DFT results

Formula & Theory & Remark & Energy of adsorption from the free atom (negative for stable adsorption) [eV] \\
\hline
Ta monomer on Mo(211) & DFT-PBEsol & the same calculation in r2SCAN+rVV10 missed its lab check on metal adatoms & -8.265 \\
individual platinum atom adsorbed on the (110) surface of copper under an equibiaxial compressive strain of 1.5% & RPBE & the same calculation in r2SCAN+rVV10 missed its lab check on metal adatoms & -4.746 \\
individual tantalum atom adsorbed on the (111) surface of aluminum under an equibiaxial compressive strain of 3% & RPBE & the same calculation in r2SCAN+rVV10 missed its lab check on metal adatoms; the adatom is metastable, as it's lower once it enters or rearranges the surface & -4.466 \\
a single Ir adatom on Au(111) under 3% of biaxial compression & DFT-PBEsol & the same calculation in r2SCAN+rVV10 missed its lab check on metal adatoms; functionals disagree on its spin & -4.239 \\